First-principles data

| crystal | space group | functional | calculated least direct gap by G0W0 with spin-orbit coupling [eV] | calculated excess of the least direct gap over the band gap by G0W0 with spin-orbit coupling [eV] |
|---|---|---|---|---|
| KBaAsO₄ | Pnma | G0W0@r2SCAN (with r2SCAN's spin-orbit coupling added) | 7.23 | 0.00 |
| LiZn₂AlSe₄ | I4̄2m | G0W0@r2SCAN (with r2SCAN's spin-orbit coupling added) | 3.55 | 0.00 |
| Ag₂MgSiTe₄ | I4̄2m | G0W0@r2SCAN (with r2SCAN's spin-orbit coupling added) | 1.45 | 0.00 |
| FeAsTe | P21/c | G0W0@r2SCAN (with r2SCAN's spin-orbit coupling added) | 1.05 | 0.07 |
| Cd4BeTe5 | R3m | G0W0@r2SCAN (with r2SCAN's spin-orbit coupling added) | 1.68 | 0.00 |
| AlC₃NS₂Cl₅ | P1̄ | G0W0@r2SCAN | 2.25 | 0.00 |
| zincblende GaSb | F4̄3m | G0W0@r2SCAN (with r2SCAN's spin-orbit coupling added) | 0.70 | 0.00 |
| ZnBeTe₂ | P4̄m2 | G0W0@r2SCAN (with r2SCAN's spin-orbit coupling added) | 2.98 | 0.26 |
| ordered Mg₀.₅Hg₀.₅Te | R3m | G0W0@r2SCAN (with r2SCAN's spin-orbit coupling added) | 0.96 | 0.00 |
| Ag₂HgGeTe₂S₂ | C2 | G0W0@r2SCAN (with r2SCAN's spin-orbit coupling added) | 0.74 | 0.02 |
| CsBiHgTe₃ | Cmcm | G0W0@r2SCAN (with r2SCAN's spin-orbit coupling added) | 0.80 | 0.09 |
| Bi2TiO5 | Cmc21 | G0W0@r2SCAN (with r2SCAN's spin-orbit coupling added) | 4.06 | 0.00 |
| BeAl₂SiN₄ | I4̄2m | G0W0@r2SCAN | 5.51 | 0.00 |
| Ba2S3 | I41md | G0W0@r2SCAN (with r2SCAN's spin-orbit coupling added) | 3.37 | 0.00 |
| cubic K2SiF6 | Fm-3m | G0W0@r2SCAN | 13.15 | 0.00 |
| ZnAlAsSe | R3m | G0W0@r2SCAN (with r2SCAN's spin-orbit coupling added) | 2.72 | 0.00 |